{"compound": "YGa5N6", "space_group": "P-3m1", "method": "r²SCAN", "conduction-band effective mass [m_0]": 0.28}
{"compound": "AlNbO4", "space_group": "P-4m2", "system": "at 5 GPa", "method": "GGA-PBEsol", "remark": "doubtful", "conduction-band effective mass [m_0]": 0.71}
{"compound": "Ga3AlP3As", "space_group": "Cm", "method": "GGA-PBE", "conduction-band effective mass [m_0]": 0.10}
{"compound": "Sn3SiO8", "space_group": "C2/m", "system": "+1% biaxial strain in the (001) plane", "method": "GGA-PBEsol", "conduction-band effective mass [m_0]": 0.21}
{"compound": "BaSrZrSnO6", "space_group": "P4_2/mmc", "method": "GGA-PBEsol", "remark": "doubtful", "conduction-band effective mass [m_0]": 0.40}
{"compound": "delafossite CuTaN2", "space_group": "R-3m", "system": "-1% uniaxial strain along [1-100]", "method": "GGA-PBE", "remark": "doubtful", "conduction-band effective mass [m_0]": 0.32}
{"compound": "Mo4SSe5Te2", "space_group": "Pm", "system": "-2.25% uniaxial deformation along [010]", "method": "revTPSS", "conduction-band effective mass [m_0]": 0.52}
{"compound": "MgZnO2", "space_group": "P-4m2", "system": "ε_biax = +2.4% in the (001) plane", "method": "GGA-PBEsol", "conduction-band effective mass [m_0]": 0.26}